gaseous Ta(O)Me2 (name: dimethyloxotantalum) was studied in ωB97X-D3(BJ), where its zero-point vibrational energy (ZPVE) equals 1.952 eV.
Within B3LYP-D4/C-PCM, the first transition state in the aqueous cleavage of the Ga-As bond of Ga(OH)2(H2O)-AsH2 (a cluster model of GaAs) by acid hydrolysis with H3O⁺ (3 further explicit waters, etchant at 1 mol/L, hydrolysis; at this point: H transfer) is found to have a Ga–As(leaving group) distance of 2.425 Å and a modulus of the imaginary frequency ω_i of 980 1/cm.
Within r²SCAN, wurtzite-structure AlN containing 16.7 at.% magnesium and 16.7 at.% zirconium relative to total cations ((0001) film, biaxial strain ε = -2%, one quasi-random cation arrangement in an Al32Mg8Zr8N48 cell) (remark: not checked against measurements) is found to have an a of 3.182 Å and a lattice constant c of 5.147 Å.
Within r²SCAN+rVV10, the etch step *MoO2 + *O → MoO3(g) (the Mo is an adatom, and takes O from the terrace) on O-covered Mo(110) (3.6 O atoms per nm² on the terrace) (1.12 nm² surface cell) is found to have a zero-point-energy contribution to the activation barrier of -0.03 eV and a ZPE(separated products) − ZPE(reactants) of -0.01 eV.
Within transition-state theory on HSE06-D3(BJ)//r²SCAN+rVV10, the reaction O-H* + Hf(NMe2)4 → O-Hf(NMe2)3* + HNMe2 (Hf(NMe2)4 = tetrakis(dimethylamido)hafnium) at a full inhibitor layer of 3-hexyne (bound by hexyne + H* → C6H11*; 2.8 per nm²) on Cu2O(100) with a bridging OH density of 5.6 nm⁻², as a model of the native oxide on Cu (surface cell area 1.43 nm², p = 10 Pa) (remark: not checked against measurements; with estimated vibrations) is found to have a log10 of the net turnover frequency in s⁻¹ at 150 °C, neglecting competing reactions of -25.1, a log10 of the net turnover frequency in s⁻¹ at 250 °C, neglecting competing reactions of -21.3 and a log10 of the net turnover frequency in s⁻¹ at 350 °C, neglecting competing reactions of -18.7.
Within DFT-LDA, perovskite LaAlO3 (stress-free, space group Imma, pseudocubic axes a ≤ b ≤ c, single domain at 0 K and fixed strain) is found to have a lowest principal static k-value of 24.1, a second-largest principal static dielectric constant of 25.0 and a largest eigenvalue of the static dielectric tensor of 26.9.
Within r²SCAN, an O atom (bonded to 2 In and 1 Ga; 2.70 Å from the defect) at interstitial H (charge -1; as H on metal; nearest metals In at 1.9 Å, In at 2.0 Å, In at 2.2 Å, Zn at 2.9 Å and Ga at 3.2 Å) in amorphous In-Ga-Zn oxide (In:Ga:Zn = 2:2:1) (remark: such values missed their lab check; a learned potential made the glass; usually not the lowest form at this charge) is found to have an electric quadrupole coupling constant C_Q of the O-17 nucleus of 4.74 MHz and a quadrupole asymmetry parameter η of 0.11.
Within DFT-LDA, polar orthorhombic (Pca21) Hf0.5Zr0.5O2 with Y on 6.25% of the cation sites and compensating vacancies on 1.56% of the O sites (clamped to the polar phase's (001) plane at -2% biaxial strain, in its own lowest orientation, one quasi-random Hf15Zr15Y2O63 cell) (remark: not checked against measurements) is found to have an energy referenced to the polar Pca21 film of -25.1 meV per formula unit.
Within ωB97M-V/SMD//B3LYP-D4, the hydrolysis in liquid water of the Si–O linkage of a Si(OSiH3)(CH3)2-OSiH3 cluster representing a low-dielectric-constant organosilicate (+3 explicit H2O, pure H2O, associative, not the lowest path found) (remark: this method missed its lab check) is found to have a Δ‡G at 25 °C (greatest increase from the reactants or any preceding local minimum) of 129.4 kJ mol⁻¹.
The reaction Si-O + NH3 → Si-NH2 + H-O of one molecule with one Si-O bond in amorphous SiO2 (at one 1.63 Å bond picked for a low transition state, with the attacked Si bonded to 4 O, and the leaving O to 2 Si at an angle of 143° to the bond) was studied in rev-vdW-DF2 on r²SCAN+rVV10 geometries (remark: barely checked against measurements; a learned potential made the glass; probably about 0.2 eV too low, to judge by coupled cluster on molecules), where its saddle-point energy (isolated molecule + pristine glass taken as zero) equals 0.39 eV.
the gas-phase dissociation Ti(C5Me5)(OMe) → Ti(C5Me5) + OCH3 was studied in B2GP-PLYP-D3(BJ)//ωB97X-D3(BJ) (remark: not checked against measurements; a ground state's spin is unsure), where its bond cleavage energy at 0 K equals 5.10 eV.
The Pd_Si defect in β-trisilicon tetranitride (net spin moment: 2 μB for charge 0, 3 μB for charge -1) was studied in HISS (remark: the spin is unsure; such barriers missed their lab check, and real ones can be far lower), where its classical barrier for hole capture at charge state -1 (configuration-coordinate diagram) equals 0.46 eV and its nonradiative hole capture barrier in the Marcus approximation, charge state -1 before capture equals 0.22 eV.
Within r²SCAN with semicore states, an O atom (bonded to 2 In and 1 Ga at 1.85 to 2.14 Å) in In-Ga-Zn oxide (amorphous, 2:1:3 metal atomic ratio) (quenched structure 2, no defects) (remark: such values missed their lab check; a learned potential made the glass) is found to have an electric quadrupole coupling constant C_Q of the O-17 nucleus of 4.49 MHz.
Within HSE06 ΔSCF on r²SCAN geometries, the C_O defect in monoclinic hafnium dioxide (charge -2, on the O site with 4 Hf at 2.14 to 2.25 Å, atom: O with 3 Hf at 1.99 to 2.17 Å, 2.6 Å from the defect) (remark: such values missed their lab check) is found to have an O 1s BE shift referenced to the same crystallographic site in the pristine host of -0.80 eV and a ΔE_B(O 1s) relative to the perfect-crystal O site average of -1.06 eV.
Within scalar-relativistic CCSD(T), the barium–osmium neutral-atom pair in isolation (state: lowest found, energy reference: free atoms) (remark: not checked against measurements; less sure, as one determinant describes the pair poorly) is found to have an interaction energy ΔE_int at 1 Å of 331.0 eV.
Within optB86b-vdW on r²SCAN geometries, Hf dissolved in NiAl (nickel monoaluminide) [Pm-3m] (Δμ_i ≤ 0 and vacancy E_f ≥ 0 as the only bounds on the rich limits, no limits from other compounds) (remark: the same calculation in r2SCAN missed its lab check; this route is in doubt) is found to have an equilibrium E_a for Ni-vacancy-assisted diffusion from the ground-state site, Ni-rich of 6.50 eV, an activation energy for Al-vacancy-mediated diffusion at equilibrium under Ni-rich conditions, referenced to the most stable site of 2.35 eV, an activation energy for Ni-vacancy-mediated diffusion at equilibrium under Al-rich conditions, referenced to the most stable site of 3.31 eV and an equilibrium E_a for Al-vacancy-assisted diffusion from the ground-state site, Al-rich of 3.41 eV.
Within r²SCAN + harmonic transition-state theory, S migration by the interstitial mechanism in Rh [Fm-3m] (remark: not checked against measurements; the small cell strains the saddle, raising its energy; most of the impurity would be trapped at vacancies, so a measured diffusivity would be lower) is found to have a log10 diffusivity (m²/s, T = 100 °C) of -31.0, a log10 diffusivity (m²/s, T = 400 °C) of -19.9, a log10 diffusivity (m²/s, T = 800 °C) of -14.8, an effective activation energy of diffusivity, −k_B d(ln D)/d(1/T), at 400 °C of 1.84 eV and a log10 of the diffusion pre-exponential factor D_0 (m²/s) at 400 °C of -6.2.
the gas-phase reaction TeCl(SH) → TeCl + SH was studied in CCSD(T)//PBE0-D3(BJ) (remark: not checked against measurements; spin-orbit coupling is treated only roughly), where its bond dissociation enthalpy at 298 K equals 215.0 kJ mol⁻¹.
Within scalar-relativistic MP2, the selenium–strontium neutral-atom pair in isolation (state: lowest found, energy reference: free atoms) (remark: not checked against measurements) is found to have an interaction energy ΔE_int at 0.35 Å of 5592.6 eV, an interaction energy ΔE_int at 0.4 Å of 3877.9 eV, an interaction energy ΔE_int at 0.45 Å of 2776.3 eV, an interaction energy ΔE_int at 0.5 Å of 2062.1 eV, an interaction energy ΔE_int at 0.6 Å of 1128.6 eV and an interaction energy ΔE_int at 0.7 Å of 640.9 eV.
Within B2GP-PLYP-D3(BJ)//ωB97X-D3(BJ), the gas-phase dissociative ionization e⁻ + imidazole → C3H3N2⁺ (SMILES C1=CN=C[N]1) + H + 2 e⁻ (remark: this method's mean absolute error is over its lab check's limit) is found to have a thermochemical threshold E_th(0 K) of 13.65 eV.
Within transition-state theory on optB88-vdW//r²SCAN+rVV10, the reaction SiH2I2 → SiH2I* + I* at a full inhibitor layer of aniline (bound by aniline → C6H6N* + ½ H2; 5.4 per nm²) on bare (111) face of copper (surface cell area 1.48 nm², p = 10 Pa) (remark: not checked against measurements; from a constrained structure, not a true saddle; with estimated vibrations) is found to have an activation energy of the reaction from the adsorbed state, from the local Arrhenius slope at 400 °C of 3.46 eV, a log10[k(400 °C)/s⁻¹] for the adsorbed precursor state reacting of -11.7 and a log10 of the reaction probability per surface collision at 400 °C of -26.4.
Within TASK, the C_Si defect near the polar-face SiO2/4H-SiC interface (in 4H-SiC, 1.4 Å from C-face SiO2/4H-SiC(000-1) interface 2, site coordinated by 4 C) (remark: one site in one model; one charge is only metastable; includes a wider rearrangement of the stack; the same calculation in HSE06 missed its lab check) is found to have a position of the 0/-2 charge transition level relative to the valence-band maximum of 4H-SiC of 3.14 eV and a position of the -1/-2 charge transition level relative to the valence-band maximum of 4H-SiC of 3.08 eV.
the aqueous etch step in which H3PO4 cleaves the Si-O bond of SiF2-O in the ring cluster SiF2O(SiH2O)2 used to model strained SiO2 (microsolvated by 3 extra waters, 1 mol/L etchant, associative route) was studied in ωB97M-V/C-PCM//B3LYP-D4 (remark: this method missed its lab check), where its ΔG(separated reactants → reactant complex) at 25 °C equals 25.8 kJ mol⁻¹, its relative Gibbs energy of intermediate 1 (adduct, 25 °C, separated reactants = 0) equals 47.4 kJ mol⁻¹, its relative Gibbs energy of TS2 (hydrogen transfer, 25 °C, separated reactants as zero) equals 51.4 kJ mol⁻¹, its free energy of intermediate 2 (an adduct) with respect to the isolated reactants at 25 °C equals 48.6 kJ mol⁻¹, its Gibbs free energy of TS3 (Si-O bond cleavage) relative to the separated reactants at 25 °C equals 50.2 kJ mol⁻¹ and its Gibbs free energy of the product complex relative to the separated reactants at 25 °C equals 16.4 kJ mol⁻¹.
The Y_La defect in hexagonal lanthanum(III) oxide (net spin moment: 0 μB for charge 0, 1 μB for charge -1) was studied in DD-r²SCAN (remark: such values missed their lab check), where its vertical photoionization energy for electron emission from charge state -1 equals 1.48 eV.
Within rev-vdW-DF2, the reaction Co(iPr-dad)2* → Co(iPr-dad)* + iPr-dad* on Al/Co-terminated CoAl(110) (iPr-dad: 1,4-diisopropyl-1,4-diazabutadiene) (remark: this method missed its lab check; DFT didn't follow the whole path) is found to have a forward barrier E_a,fwd, referenced to the adsorbed reactant of 0.69 eV and a transition-state energy referenced to the vapor-phase reactant of -1.39 eV.
Within r²SCAN, an O vacancy holding one H in amorphous InGaZnO4 of low density (5.24 g/cm³) (charge +1, with H bonded to Ga at 1.62 Å, Zn at 1.73 Å, and 2.69 Å from the nearest O) (remark: a learned potential made the glass; this method's wavenumbers just missed their lab check) is found to have a highest H vibrational frequency in the harmonic approximation of 1810 1/cm and a Bader atomic charge of H of -0.45 e.
Within GGA-PBEsol, the Σ17 (223)[1-10] symmetric tilt grain boundary in diamond-cubic Si (remark: not checked against measurements; a lower structure may exist; the cut leaves faces that lie above the crystal's plain ones; may depend on the cell's size) is found to have an ideal work of separation of 2.59 J m⁻².
Within rev-vdW-DF2, the elementary step AlH(CH3)Cl* → Al(CH3)Cl* + H* at the Al/Rh-terminated (110) surface of RhAl (remark: this method missed its lab check) is found to have a forward barrier E_a,fwd, referenced to the adsorbed reactant of 0.04 eV and a transition-state energy referenced to the vapor-phase reactant of -2.61 eV.
Within transition-state theory on rev-vdW-DF2//r²SCAN+rVV10 (no better than guessing on published processes), the initial uptake of PH3 with no inhibitor on Si(100)-(2×1) with Cl-Si-Si-Cl dimers versus OH-terminated amorphous SiO2 (4.1 groups/nm²) (precursor pressure at the surface 10 Pa) (remark: this method missed its lab check on sticking probabilities; first steps on ideal surfaces, not a film's selectivity; one patch of a glass that a learned potential made; the limits are for a further step that takes 1 s or no time; the slab has a lower form; this approach missed its lab check on selectivity) is found to have a lower limit on log10 of the uptake rate on Cl-terminated Si normalized to that on SiO2 at 400 °C of 7.7, a lower limit on log10 of the uptake rate on Cl-terminated Si normalized to that on SiO2 at 500 °C of 6.7, a lower limit on log10 of the uptake rate on Cl-terminated Si normalized to that on SiO2 at 600 °C of 5.8, an upper bound of log₁₀ of the uptake rate on chlorine-terminated silicon relative to SiO2 at 400 °C of 11.9, an upper bound of log₁₀ of the uptake rate on chlorine-terminated silicon relative to SiO2 at 500 °C of 10.4 and an upper bound of log₁₀ of the uptake rate on chlorine-terminated silicon relative to SiO2 at 600 °C of 9.3.
Within DD-RSH-CAM, the F_C defect in 4H-carborundum (Wyckoff 2b site, 4-fold coordinated by Si, mean neighbour distance 1.88 Å) is found to have an upper limit of the stable charge-state range of 3 e and a lower end of the stable charge-state range of -1 e.
Within PBEsol ΔSCF on r²SCAN+rVV10 geometries, a surface Al atom (bonded to 3 N, and to O of the adsorbate; level with the adsorbate-free surface's top heavy atom; one of 2 alike) beside reacted HCOOH (split into CHO2 (on Al) and H (on N)) on bare, unpassivated (10-10) AlN (θ = 1.08 nm⁻²) (remark: its lab check passed, but had no case like this; other products may be lower) is found to have a ΔE_B(Al 2p3/2) relative to the substrate line of 0.41 eV.
Within HISS, an O vacancy with 2 neighboring O replaced by 2 N, near the a-Al2O3/a-InGaZnO4 interface (at a depth of 5.1 Å in amorphous Al2O3 from interface 1) (remark: one site in one model; a metastable level in HSE06; the defect moves or rebonds away from this site; includes a wider rearrangement of the stack; the same calculation in HSE06 missed its lab check) is found to have a +1/0 trap level above the valence band edge of amorphous InGaZnO4 of 2.42 eV.